{"compound": "ordered Al₀.₂₅Ga₀.₇₅As₀.₂₅P₀.₇₅", "space_group": "R3m, no. 160", "system": "neutral Ga on the P site, 32-atom supercell, elemental reference states", "method": "PET-OMat-S (machine-learned potential)", "E_form [eV]": 2.58}
{"compound": "Hf₃ZnN", "space_group": "Cmcm, no. 63", "system": "neutral Hf monovacancy (14-fold site), 30-atom supercell, elemental reference states", "method": "revPBE", "remark": "doubtful: it includes the strain energy of another functional's geometry", "E_form [eV]": 3.26}
{"compound": "antifluorite Li₂O", "system": "neutral O monovacancy, Li-rich case, periodic cell with 48 atoms", "method": "DFT (PBE)", "E_form [eV]": 1.09}
{"compound": "ordered Hf₀.₄Zr₀.₄Ti₀.₂N", "space_group": "R3m, no. 160", "system": "neutral Hf on the Ti site, 40-atom supercell, elemental reference states", "method": "r2SCAN meta-GGA", "remark": "doubtful", "E_form [eV]": -0.05}
{"compound": "monoclinic Ag₂CO₃", "system": "neutral Ag interstitial, 36-atom supercell, elemental reference states", "method": "DFT (PBE)", "remark": "doubtful: it includes the strain energy of another functional's geometry", "E_form [eV]": 3.12}
{"compound": "ordered Ga₀.₅Al₀.₅P", "space_group": "R3m, no. 160", "system": "neutral P monovacancy (next to 3 Al and 1 Ga), 28-atom supercell, elemental reference states", "method": "DFT-LDA", "remark": "doubtful: it includes the strain energy of another functional's geometry", "E_form [eV]": 4.35}
{"compound": "A15 Nb₃Pb", "system": "neutral Pb monovacancy, Pb-rich case, periodic cell with 32 atoms", "method": "PET-OMat-S (machine-learned potential)", "E_form [eV]": 2.88}
{"compound": "Pb5HfTi4O15", "space_group": "Cm", "system": "neutral Ti-on-Pb antisite (site 2 of 5), 25-atom cell, from the pure elements", "method": "DFT (PBEsol)", "E_form [eV]": -1.38}
{"compound": "Bi2Sb4Te9", "space_group": "P1", "system": "neutral Te vacancy (site 6 of 9), 30-atom cell, from the pure elements", "method": "r2SCAN+D3(BJ)", "E_form [eV]": 1.77}
{"compound": "ordered Ga₀.₂Al₀.₈Sb", "space_group": "Cm, no. 8", "system": "neutral Sb monovacancy (next to 3 Al and 1 Ga), 50-atom supercell, elemental reference states", "method": "PET-OMAD-S (machine-learned potential)", "E_form [eV]": 3.14}
{"compound": "Ba₂ZrSnO₆", "space_group": "Fm-3m, no. 225", "system": "neutral O monovacancy, 40-atom supercell, elemental reference states", "method": "DFT (PBEsol)", "E_form [eV]": 4.73}
{"compound": "In₇P₅As₂", "space_group": "Cm, no. 8", "system": "neutral As on the In site (site 4 of 4), 28-atom supercell, elemental reference states", "method": "DFT (PBEsol)", "E_form [eV]": 1.81}
{"compound": "Mo₃Fe₃Al₂C₂", "space_group": "P-4m2, no. 115", "system": "neutral Al on the Mo site (site 1 of 2), 30-atom supercell, elemental reference states", "method": "DFT (PBE)", "E_form [eV]": 0.15}
{"compound": "ordered Si₀.₅Ge₀.₅", "space_group": "P3m1, no. 156", "system": "neutral Ge monovacancy (site 1 of 3), +1.5% biaxial strain in the (0001) plane (cubic {111}), 24-atom supercell, Ge-rich conditions", "method": "DFT-LDA", "remark": "doubtful: it includes the strain energy of another functional's geometry", "E_form [eV]": 3.30}
{"compound": "ordered Al₀.₅In₀.₅N", "space_group": "R-3m, no. 166", "system": "neutral In on the Al site, 28-atom supercell, elemental reference states", "method": "r2SCAN+rVV10", "remark": "doubtful: it includes the strain energy of another functional's geometry", "E_form [eV]": 3.32}
{"compound": "MgCu₄Sn", "space_group": "F-43m, no. 216", "system": "neutral Sn monovacancy, 24-atom supercell, elemental reference states", "method": "r2SCAN meta-GGA", "E_form [eV]": 2.05}